rev-vdW-DF2 gives Ge2NF [#39] (pressurized to 1.5 GPa) a lattice constant a of 7.694 Å, a lattice constant b of 5.425 Å, a lattice constant c of 5.526 Å, a density of 5.134 g/cm³, a mean distance to the nearest neighbour of 2.002 Å and a shortest distance from Ge to its first shell of neighbours of 1.950 Å.
r2SCAN gives Cd3F2Br4 [#139] (+2.4% (001) biaxial strain) a lowest optical phonon at the zone centre (negative if imaginary) of 13.06 cm⁻¹ and a mean electronic relative permittivity of 2.992.